Q: What does r²SCAN give for GaV2C(11-20) [R-3m] (4.4-Å-thick slab)?
A: The mean distance to the nearest neighbour is 2.116 Å, the distance between the film's outermost nuclei is 2.957 Å and the shortest distance between two atoms is 1.930 Å.

Task: estimate the r²SCAN result for the (11-20) surface of CuGaTe2 [P3m1] (6.4 Å film).
Answer: mean distance to the nearest neighbour 2.544 Å, distance between the film's outermost nuclei 4.821 Å and shortest distance between two atoms 2.496 Å

Task: estimate the r²SCAN result for Al2GaBN4(100) [I-4] (6.3-Å-thick slab).
Answer: mean distance to the nearest neighbour 1.683 Å, distance between the film's outermost nuclei 5.852 Å and shortest distance between two atoms 1.493 Å

Q: What does PBEsol give for a (10-10) film of SmCd2 (about 9 Å thick, with Ag for the outermost Cd)?
A: The mean distance to the nearest neighbour is 2.928 Å, the height between the outermost atoms is 6.867 Å and the distance from a replaced site to the nearest atom of the rest of the film is 2.771 Å.

Q: What does r²SCAN give for RhLa2MgO6(010) [P21/c] (5.6-Å-thick slab)?
A: The mean distance to the nearest neighbour is 2.029 Å, the distance between the film's outermost nuclei is 4.833 Å and the shortest distance between two atoms is 1.922 Å.

Q: What does r2SCAN+D3(BJ) give for a nanosheet of MoTaSe4 [Pm] (1 ML)?
A: The mean distance to the nearest neighbour is 2.552 Å, the height between the outermost atoms is 3.328 Å, the lattice constant a is 3.393 Å and the lattice constant b is 5.881 Å.

Q: What does PBEsol give for RhLaSi2(001) [Cmcm] (8.4-Å-thick slab)?
A: The mean distance to the nearest neighbour is 2.568 Å, the distance between the film's outermost nuclei is 6.314 Å and the shortest distance between two atoms is 2.357 Å.

Task: estimate the HSE06 result for RaAs2O6(11-20) [P-31m] (9.9-Å-thick slab).
Answer: mean distance to the nearest neighbour 1.877 Å, distance between the film's outermost nuclei 9.546 Å and shortest distance between two atoms 1.646 Å

Task: estimate the PBEsol result for ZnCoRhMn(110) [F-43m] (4.1-Å-thick slab).
Answer: mean distance to the nearest neighbour 2.473 Å, distance between the film's outermost nuclei 2.652 Å and shortest distance between two atoms 2.433 Å

Q: What does r²SCAN give for Cu2TlKCl4(010) [I222] (18.4-Å-thick slab)?
A: The mean distance to the nearest neighbour is 2.381 Å, the distance between the film's outermost nuclei is 17.87 Å and the shortest distance between two atoms is 2.112 Å.

Task: estimate the r²SCAN result for Ti3SiC(001) [Pnma] (11.8-Å-thick slab).
Answer: mean distance to the nearest neighbour 2.185 Å, distance between the film's outermost nuclei 10.68 Å and shortest distance between two atoms 2.023 Å

Task: estimate the r²SCAN result for Sn7Ti10(10-10) [P-31m] (14.1-Å-thick slab).
Answer: mean distance to the nearest neighbour 2.771 Å, distance between the film's outermost nuclei 12.78 Å and shortest distance between two atoms 2.715 Å

Task: estimate the r2SCAN+rVV10 result for a nanosheet of PtSn2Hf2Se10 [Cm] (1 ML).
Answer: mean distance to the nearest neighbour 2.614 Å, height between the outermost atoms 3.250 Å, lattice constant a 3.774 Å and lattice constant b 32.18 Å

Q: What does r²SCAN give for Fe4HfGe6(100) [I-42m] (9.1-Å-thick slab) (remark: doubtful)?
A: The mean distance to the nearest neighbour is 2.359 Å, the distance between the film's outermost nuclei is 8.292 Å and the shortest distance between two atoms is 2.265 Å.

Task: estimate the r²SCAN result for the (010) surface of YHfNi2Al4 [Amm2] (8.1 Å film).
Answer: mean distance to the nearest neighbour 2.478 Å, distance between the film's outermost nuclei 6.481 Å and shortest distance between two atoms 2.396 Å

Task: estimate the r²SCAN result for PtSrO3(110) [Cmcm] (6.1-Å-thick slab).
Answer: mean distance to the nearest neighbour 2.031 Å, distance between the film's outermost nuclei 5.361 Å and shortest distance between two atoms 1.861 Å